Within DFT-r2SCAN, CoF4 (I-43m) is found to have a site magnetic moment (max.) of 3.15 μ_B, a saturation magnetic polarisation J_s of 0.74 T and an energetic preference for ferromagnetism over the lowest-lying alternative ordering of 6 meV per magnetic atom.